Ni5AlP (P4/mmm) by DFT (r2SCAN) => magnetic moment 0.00 μB per atom
orthorhombic NbPd<sub>3</sub> (Pmmn) by DFT (r2SCAN) => magnetic moment 0.00 μB per atom
orthorhombic CsAgHfTeSe<sub>2</sub> (Cmcm) by r²SCAN+rVV10 => magnetic moment 0.00 μB per atom
tetragonal Be<sub>2</sub>BPN<sub>4</sub> (I-4) by DFT (r2SCAN) => magnetic moment 0.00 μB per atom
CsNi2Sb2 (I4/mmm) by r²SCAN+rVV10 => magnetic moment 0.00 μB per atom
cubic Th<sub>2</sub>Pd<sub>6</sub>Ge (Fm-3m) by DFT (r2SCAN) => magnetic moment 0.00 μB per atom
Ni5Zn3Al2 (C2/m) by DFT (r2SCAN) (remark: the magnetic order is undecided) => magnetic moment 0.07 μB per atom
rhombohedral Ba<sub>7</sub>Bi<sub>7</sub>O<sub>18</sub> (R-3) by r²SCAN+U => magnetic moment 0.00 μB per atom
cubic ThOs<sub>4</sub>Sb<sub>12</sub> (Im-3) by r²SCAN+rVV10 => magnetic moment 0.00 μB per atom
beta-UO<sub>2</sub>(SO<sub>4</sub>) (P2<sub>1</sub>/c) by DFT (r2SCAN) => magnetic moment 0.00 μB per atom
Sr2AgAsTe (P63/mmc) by r²SCAN+rVV10 => magnetic moment 0.00 μB per atom
tetragonal Be<sub>3</sub>Si<sub>3</sub>B<sub>2</sub>As<sub>8</sub> (P-4) by r²SCAN+rVV10 => magnetic moment 0.00 μB per atom
CuFeS2 (Pmc21) by DFT (r2SCAN) => magnetic moment 0.00 μB per atom
GaNb3O9 (Pc) by DFT (r2SCAN) => magnetic moment 0.00 μB per atom
tetragonal Nb<sub>6</sub>O (P4<sub>2</sub>/mnm) by DFT (r2SCAN) => magnetic moment 0.00 μB per atom
monoclinic Fe<sub>5</sub>Pd<sub>7</sub> (C2/m) by DFT (r2SCAN) => magnetic moment 1.48 μB per atom
Ge2Ta9S6 (P-62m) by DFT (r2SCAN) => magnetic moment 0.00 μB per atom
Y2Ga3Al3(BO3)8 (P1) by hybrid DFT (HSE06) => magnetic moment 0.00 μB per atom
tetragonal Sr<sub>5</sub>TaSbN<sub>4</sub> (P4/nmm) by r²SCAN+rVV10 => magnetic moment 0.00 μB per atom
monoclinic CuCdGeO<sub>4</sub> (P2<sub>1</sub>/c) by hybrid DFT (HSE06) (remark: the magnetic order is undecided) => magnetic moment 0.00 μB per atom
Mo9O23F8 (P1) by r²SCAN+U+rVV10 => magnetic moment 0.00 μB per atom
orthorhombic W<sub>7</sub>TcSi<sub>2</sub> (Pmma) by DFT (r2SCAN) => magnetic moment 0.00 μB per atom
NaNpO3 (Pnma) by DFT (r2SCAN) => magnetic moment 0.40 μB per atom
orthorhombic CaGaB<sub>3</sub>O<sub>7</sub> (Cmme) by hybrid DFT (HSE06) => magnetic moment 0.00 μB per atom
Zn8In3Ga5O20 (P63/mmc) by DFT (r2SCAN) => magnetic moment 0.00 μB per atom
orthorhombic BaFe<sub>2</sub>Co (Cmcm) by DFT (r2SCAN) (remark: the magnetic order is undecided) => magnetic moment 1.78 μB per atom
full-Heusler Fe<sub>2</sub>TiGe by DFT (r2SCAN) => magnetic moment 0.00 μB per atom
hexagonal Hf<sub>5</sub>SiN<sub>3</sub> (P6<sub>3</sub>mc) by DFT (r2SCAN) => magnetic moment 0.00 μB per atom
tetragonal BaAg<sub>2</sub>TiTe<sub>4</sub> (I-42m) by r²SCAN+rVV10 => magnetic moment 0.00 μB per atom
Co2PtN (Cmcm) by DFT (r2SCAN) => magnetic moment 0.00 μB per atom
Cs2PbC14Bi6 (P1) by r²SCAN+rVV10 => magnetic moment 0.00 μB per atom
Na2Si3O7 (Cmc21) by DFT (r2SCAN) => magnetic moment 0.00 μB per atom